PBEsol predicts that triclinic Ta2AgO6 (P-1, triclinic) (on the lattice of V2AgO6) (remark: doubtful: a missing or small moment may come from starting with too little spin, or none) has a reflectance at 589 nm of 18.04 %, a refractive index at 589 nm of 2.373 and an extinction coefficient at 589 nm of 0.453.

PBEsol gives 1T-molybdenum(IV) selenide a reflectance at 589 nm of 44.56 %, a refractive index at 589 nm of 2.932, an extinction coefficient at 589 nm of 2.386, a refractive index at 193 nm of 1.706 and an extinction coefficient at 193 nm of 1.732. Experimentally, MoSe2 (P63/mmc) has a refractive index of 4.22.

PBEsol gives orthorhombic CuGaSnSe4 (Imma, orthorhombic) a reflectance at 589 nm of 34.60 %, a refractive index at 589 nm of 3.644, an extinction coefficient at 589 nm of 0.848, a refractive index at 193 nm of 1.587 and an extinction coefficient at 193 nm of 2.214.

PBEsol predicts that tetragonal BaIrPb (P4/nmm, tetragonal) (at 4 GPa) has a reflectance at 589 nm of 48.97 %, a refractive index at 589 nm of 2.822, an extinction coefficient at 589 nm of 2.741, a refractive index at 193 nm of 1.547 and an extinction coefficient at 193 nm of 2.126.

PBEsol gives cubic SiSn (Pm-3m, cubic) a reflectance at 589 nm of 93.39 %, a refractive index at 589 nm of 0.992, an extinction coefficient at 589 nm of 7.491, a refractive index at 193 nm of 0.218 and an extinction coefficient at 193 nm of 2.357.

LDA gives orthorhombic germanium(II) sulfide (GeS) (Pmma, orthorhombic) a reflectance at 589 nm of 21.78 %, a refractive index at 589 nm of 2.720, an extinction coefficient at 589 nm of 0.268, a refractive index at 193 nm of 1.724 and an extinction coefficient at 193 nm of 2.551. In experiments on GeS (Pnma), the refractive index is 3.267 (at 589 nm).

PBEsol predicts that BiTaSe4 (Pnna) has a reflectance at 589 nm of 53.22 %, a refractive index at 589 nm of 3.455, an extinction coefficient at 589 nm of 3.113, a refractive index at 193 nm of 1.472 and an extinction coefficient at 193 nm of 1.637.

PBEsol gives tetragonal TaCrIr6 (P4/mmm, tetragonal) a reflectance at 589 nm of 63.36 %, an extinction coefficient at 589 nm of 4.345, a refractive index at 193 nm of 1.040 and an extinction coefficient at 193 nm of 2.340.

optB86b-vdW predicts that TiZrCN (P4mm) has a reflectance at 589 nm of 34.39 %, a refractive index at 589 nm of 2.496, an extinction coefficient at 589 nm of 1.730, a refractive index at 193 nm of 2.000 and an extinction coefficient at 193 nm of 1.966.

HSE06+BSE gives orthorhombic ZnHfO3 (Pnma, orthorhombic) a reflectance at 589 nm of 13.18 % and a refractive index at 589 nm of 2.140.

r2SCAN predicts that orthorhombic LaNi2AsN (Cmcm, orthorhombic) (+1.5% shear strain between [001] and [010]) has a reflectance at 589 nm of 45.13 %, a refractive index at 589 nm of 2.396, an extinction coefficient at 589 nm of 2.436, a refractive index at 193 nm of 2.088 and an extinction coefficient at 193 nm of 1.345.

PBEsol predicts that Nb8AlCr3Mo4 (Pm-3m) has a reflectance at 589 nm of 60.79 %, a refractive index at 589 nm of 4.138, an extinction coefficient at 589 nm of 3.977, a refractive index at 193 nm of 0.904 and an extinction coefficient at 193 nm of 2.890.

r2SCAN predicts that hexagonal Hf4InC2As (P-6m2, hexagonal) has a reflectance at 589 nm of 43.30 %, a refractive index at 589 nm of 3.270, an extinction coefficient at 589 nm of 2.199, a refractive index at 193 nm of 1.909 and an extinction coefficient at 193 nm of 2.016.

r2SCAN gives hexagonal CaAuBi (P6_3mc, hexagonal) (+3% biaxial strain in the (0001) plane, other dimensions held) a reflectance at 589 nm of 52.93 %, a refractive index at 589 nm of 4.348, an extinction coefficient at 589 nm of 2.889, a refractive index at 193 nm of 1.065 and an extinction coefficient at 193 nm of 2.029.

r²SCAN+D3(BJ) predicts that monoclinic GaSb3S3Te3 (Pm, monoclinic) (-1.5% uniaxial strain along [010]) has a reflectance at 589 nm of 53.79 %, a refractive index at 589 nm of 4.633, a refractive index at 193 nm of 1.206 and an extinction coefficient at 193 nm of 1.708.

PBEsol gives hexagonal Y2HfTaZn12 (P-6m2, hexagonal) a reflectance at 589 nm of 53.64 %, a refractive index at 589 nm of 2.824, an extinction coefficient at 589 nm of 3.121, a refractive index at 193 nm of 1.227 and an extinction coefficient at 193 nm of 2.546.